Simulation summary

F-adsorbed Ru(10-10) (θ = 4.4 F/nm², initially adsorbate-free surface), 0.92 nm^2 surface supercell by r2SCAN+rVV10 (remark: from a provisional projection; its electronic state is in doubt; r2SCAN+rVV10's magnetism here may be an artefact) → mean ICOHP of the intact back bonds to Ru before the modification (surface Ru bonded to 1 F of the added atoms) -1.64 eV, mean ICOHP of the intact back bonds to Ru after the modification (surface Ru bonded to 1 F of the added atoms) -1.54 eV
a-GaZnO (Ga:Zn = 1:1), O atom (neighbours Ga at 1.92 Å (which has 4 O), Ga at 1.92 Å (4 O), Zn at 2.04 Å (5 O), Zn at 2.08 Å (4 O)), quenched sample no. 3, free of defects, convolved with a 1 eV broadening function, energies calibrated on the observed peak of ZnO by LAK with a full core hole on r2SCAN geometries (remark: such values missed their lab check; a learned potential made the glass) → onset of the O K-edge absorption (where the cross-section reaches 0.25 Mb) 533.16 eV, centroid of the O K-edge absorption (over 528 to 548 eV) 538.56 eV, peak energy of the O K-edge absorption (1st of 2 peaks) 534.8 eV, peak energy of the O K-edge absorption (2nd of 2 peaks) 537.6 eV
S impurity at the bcc W Σ9 (114)[1-10] symmetric tilt GB, interstitial segregant, 2.35 atoms/nm² of boundary by r²SCAN → shortest S-W distance 2.33 Å, Bader charge of the S solute -1.19 e, expansion normal to the boundary, relative to the clean one 0.19 Å
bare monoclinic HfO2(001), surface Hf atom (bonded to 4 O, and to 2 O of the adsorbate; 0.9 Å below the adsorbate-free surface's top heavy atom) beside intact adsorbed RuO4, coverage 0.95 per nm² by r2SCAN ΔSCF on r2SCAN+rVV10 geometries (remark: its lab check passed, but had no case like this; the surface is metastable, as it has a lower form; its calibration, in a metal, may not carry over; a bond of the surface opens; less sure for a transition metal in a compound) → core-level Hf 4f7/2 binding energy (from the vacuum level of the adsorbate-free surface, calibrated to one measured line) 22.04 eV
single O vacancy in the near-interface region of an amorphous Al2O3/(-201)-oriented β-Ga2O3 structure, 3.3 Å from interface 1 on the β-Ga2O3 side, 3-fold Ga-coordinated site by HSE (remark: one site in one model; this method missed its lab check; includes rebonding) → mass-weighted displacement ΔQ between the charge states (+2/0) 14.2 amu^½ Å
titanium-doped GeO2 in the rutile (P42/mnm) structure (Ti on 6.25% of Ge sites, 2.2×10²¹ Ti atoms per cm³), without spin-orbit coupling, periodic arrangement of neutral dopant atoms, undoped bulk r2SCAN cell dimensions by r²SCAN (remark: not checked against measurements) → shift of the valence band edge on doping (aligned at the host's cores) -0.006 eV, spectral weight kept by the valence band edge 100 %, share of the valence band edge on Ti 0.1 %, shift of the conduction band edge on doping (aligned at the host's cores) 0.292 eV, spectral weight kept by the conduction band edge 84 %, share of the conduction band edge on Ti 6.0 %
bare Cu(100), ordered monolayer of C6H6O (R-OH → RO* + ½ H2, R = phenyl), 5.26 molecules per nm², 2 per cell by optB88-vdW on rev-vdW-DF2 geometries (remark: not checked against measurements; noisy by about 0.05 eV) → work function of the uncoated surface 4.83 eV
cleavage of the ring–SiI2 bond in cyclo[CH(SiI2)CHCHCHCH]*, giving (Cp)* and SiI2*, on the (131) face of the C54 phase of TiSi2 terminated by Si/Ti (axes a < b < c) by optB88-vdW//rev-vdW-DF2 (remark: the same calculation in rev-vdW-DF2 missed its lab check) → activation barrier from the adsorbed reactant 0.69 eV